DFT results

bare WC(0001), ending in W versus methylated amorphous SiO2 (a model of SiOCH), with 2.8 Si-CH3 and 1.4 OH per nm², initial uptake of bis(ethylcyclopentadienyl)ruthenium after the inhibitor aniline (100 Pa; a layer with a one-molecule gap in each cell wherever it stays), precursor at 10 Pa by transition-state theory on r²SCAN+rVV10 (no better than guessing on published processes) (remark: this method missed its lab check on sticking probabilities; first steps on ideal surfaces, not a film's selectivity; one patch of a glass that a learned potential made; the limits are for a further step that takes 1 s or no time; the slab may have a lower form; this approach missed its lab check on selectivity; uptake on SiOCH is rough; uptake on WC(0001) may be too high) → lower bound of log10 of the WC(0001)-to-SiOCH uptake-rate ratio at 150 °C 18.8, upper limit of log10 of the uptake rate on WC(0001) over that on SiOCH at 150 °C 22.8